Calculated properties

Compound; Symmetry; System; Functional; Result
orthorhombic SnSi4C; Imm2; at 4 GPa; LDA; lowest optical-branch frequency at the BZ center (negative for an imaginary mode) 87.78 cm⁻¹
Ag5In; R32; -; PBEsol; atomic volume 17 Å³/atom
HfNb3PdIn; P1; -; HSE12s; calculated energy gap 0.0 eV
monoclinic AlCsTe2; C2/c; -; PBEsol; "transverse acoustic velocity vT in polycrystalline form 1.165 km/s; θD from the mean sound velocity 113.6 K"
orthorhombic Al4YZn; Immm; -; SG4; atomic volume 18 Å³/atom
beta-CdAg2I4; I-42m; -1.2% biaxial strain in the (100) plane; GFN1-xTB (tight binding); atomic volume 37 Å³/atom
orthorhombic HgCs2Br; Cmcm; -; r2SCAN+SOC; ΔEf -1.2 eV atom⁻¹
trigonal ordered In0.5Al1.5NP; P3m1; on the lattice of GaAl3N2P2; MACE-MPA-0 (machine-learned potential); lowest optical-branch frequency at the BZ center (negative for an imaginary mode) 62.03 cm⁻¹
monoclinic ZnMnSr2O2Se2; Cm; -; PET-OMat-S (machine-learned potential); B0 55 GPa
tetragonal CuPtRhNb; I-4m2; -; PBEsol; "directionally averaged resistivity–mean free path product 11.18 10⁻¹⁶ Ω m²; ab-plane ρ × λ 13.83 10⁻¹⁶ Ω m²; ρ0 × λ (∥ c) 8.078 10⁻¹⁶ Ω m²; Poisson's ratio (Voigt–Reuss–Hill average) 0.324; isotropic aggregate VP 5.390 km/s; transverse acoustic velocity vT in polycrystalline form 2.751 km/s"
In4GaP3Sb2; R3m; at 2 GPa; r2SCAN; atomic volume 27 Å³/atom
Sr2Ni4Si3Ge; Amm2; -; PBEsol; B0 86 GPa
AlS; P63/mmc; at 1.5 GPa; PET-OMAD-S+D3(BJ) (machine-learned potential); lowest optical-branch frequency at the BZ center (negative for an imaginary mode) 48.07 cm⁻¹
orthorhombic AlGa2B2N5; Imm2; -; MS-PBEl; effective mass of electrons 0.44 m₀
Hg2Zn3Se2Te3; R3m; -; PBEsol+U; atomic volume 28 Å³/atom
YNi2Al3; P6/mmm; -; PBEsol; ΔEf -0.6 eV atom⁻¹